Crystal & System & Method & Remark & Result \\
\hline
a-InGaZnO$_{4}$ obtained at a quenching rate of 3 K ps⁻¹ & O atom (bonded to 2 Ga and 1 Zn at 1.84 to 2.05 Å), non-defective cell, melt-quench realization 4 & LAK on r2SCAN geometries & such values missed their lab check; a learned potential made the glass & quadrupole coupling C_Q of ¹⁷O 4.73 MHz \\
bare Ru(0001) & phenylphosphonic acid adsorbed, 1.01 nm² cell & r2SCAN+rVV10 & - & molecular adsorption energy (negative if bound) -3.85 eV \\
baddeleyite-type hafnium oxide & Hf-site Fe (FeHf), charge 0, spin 2, about C1 symmetry, nucleus: O with 1 Fe at 2.02 Å and 2 Hf at 2.06 to 2.12 Å, 2.02 Å from the atom with the most spin & r2SCAN on HSE06 geometries & the ground state is unsure & quadrupole coupling eQVzz/h of ¹⁷O -2.52 MHz; net spin on the atom (in its Voronoi cell) 0.182 electrons \\
methylated amorphous SiO2 (a model of SiOCH), with 2.8 Si-CH3 and 1.4 OH per nm² & full inhibitor layer of pivalic acid (bound by tBuCOOH + OH* → C5H9O2* + H2O), 1.45 nm² cell, 0.7 molecules per nm² & r2SCAN+rVV10 & another form might fill its gaps; one patch of a glass that a learned potential made; the slab may have a lower form; this layer may not form & fraction of the surface covered by the molecules' van der Waals spheres 0.21; diameter of the widest opening 10.5 Å; mean height of the molecules' top atoms above the surface 3.3 Å \\